[LDA] CdPt2Sr2 [No. 71]: density of states within about 0.2 eV of the Fermi level = 0.441 states/eV per atom
[vdW-DF-cx] Na2Se3 (sodium triselenide) [No. 36]: hole mass (harmonic mean over directions) = 0.683 m_e